Simulation summary

r2SCAN+rVV10 predicts that the potassium strontium uranium selenide K₃Sr₂USe₆ [C2/m, no. 12] has a Sr-site V_zz of 2.29 ×10²¹ V/m², an EFG asymmetry (Sr) of 0.05, a Sr NQCC (absolute value) of 16.9 MHz and a Sr NQR frequency ν_NQR (highest line) of 2.81 MHz.
r²SCAN gives BaMg₂Pt₃ intermetallic [P6/mmm, no. 191] a mean atomic volume of 20.1 Å^3/atom.
r²SCAN gives Pt₂MnAl intermetallic [P4/mmm, no. 123] a largest spin magnetic moment in an atom-centered sphere of 4.10 μ_B.
r2SCAN+rVV10 shifted to the HSE06 gap gives C₁₆H₁₅FO₄ [P1̄, no. 2] a real part of the refractive index at 589 nm with the electric field 52° off the a axis of 1.58, a refractive index n for 589 nm light polarised at 35° to the c axis of 1.80 and a refractive index at 589 nm in a direction 38° from the b axis of 2.10.
r²SCAN gives RuRh2Pt2 [Immm] a DOS(E_F) of 1.23 per eV per atom.
r²SCAN gives LaOSe [I4/mmm, no. 139] a formation enthalpy of -2.74 eV atom⁻¹.
r²SCAN predicts that the strontium magnesium bismuth hydride SrMgBiH [P4/nmm, no. 129] has a CBM effective mass of 0.35 mₑ.
r²SCAN gives YZr₃Al₈ intermetallic [P3m1, no. 156] a DOS(E_F) of 0.40 per eV per atom.
r²SCAN gives ScPdCu₄ intermetallic [F4̄3m, no. 216] a Drude plasma frequency of 5.04 eV, a root-mean-square Fermi velocity of 4.18 ×10⁵ m/s and a bulk resistivity × electron mean free path of 10.2 ×10⁻¹⁶ Ω m².
r2SCAN+U gives SrCa7Mn6Al2O20 [P1] a d_NN(Al–O) of 1.73 angstrom, a d_NN(Mn–O) of 1.85 angstrom, a d_NN(Ca–O) of 2.26 angstrom and a d_NN(Sr–O) of 2.62 angstrom.
r2SCAN+rVV10 predicts that the palladium iridium selenide PdIr₃Se₈ [C2/m, no. 12] has a formation enthalpy of -0.34 eV atom⁻¹.
HSE predicts that C8H7N3S2 [P212121] has a calculated energy gap of 2.87 eV.
r²SCAN gives CdNaSbS₃ [C2/c, no. 15] a per-atom electron population of the occupied Cd(4d) states of 10, an occupied Cd 4d band centre relative to the VBM of -7.91 eV, a per-atom electron population of the occupied Sb(5s) states of 1.8, an occupied Sb 5s band centre relative to the VBM of -8.20 eV, a per-atom electron population of the occupied Sb(5p) states of 2.5 and a per-atom electron population of the occupied S(3p) states of 4.9.
r²SCAN gives Mn2P2S7 [C2] a stiffness coefficient c11 of 47.5 GPa, a stiffness coefficient c12 of 21.9 GPa, a stiffness coefficient c13 of 13.2 GPa, a stiffness coefficient c22 of 38.5 GPa, a stiffness coefficient c23 of 12.1 GPa and a stiffness coefficient c33 of 67.1 GPa.
r²SCAN predicts that La₁₂Co₆Cu intermetallic [Im3̄, no. 204] has a La-site V_zz of -9.29 ×10²¹ V/m², an EFG asymmetry (La) of 0.29, a La NQCC (absolute value) of 46.3 MHz, a La NQR frequency ν_NQR (highest line) of 9.83 MHz, a Co-site V_zz of -3.27 ×10²¹ V/m² and an EFG asymmetry (Co) of 0.23.
r²SCAN gives Ba₂Ga₃Sn intermetallic [Pmm2, no. 25] a Fermi-level density of states g(E_F) in the presence of SOC of 0.41 per eV per atom.